Formula; Case; Method; Remark; Pt 4f7/2 binding energy (referenced to the Fermi level, calibrated to one measured line) [eV]; Pt 4f7/2 binding energy shift relative to the substrate peak [eV]
clean Pt(111); "surface Pt atom (bonded to 9 Pt, and to Si of the adsorbate; 0.1 Å above the adsorbate-free surface's top heavy atom; one of 2 alike) beside the adsorbed product of the step SiH2Cl* → SiH2* + Cl* (earlier: SiH2Cl2 dissociates at its bond to Cl), adsorbed at a surface density of 0.94 × 10¹⁴ per cm²"; PBEsol ΔSCF on r2SCAN+rVV10 geometries; "its lab check passed, but had no case like this; the program warned about the relaxation's electronic state; the product may have lower forms"; 71.30; 0.24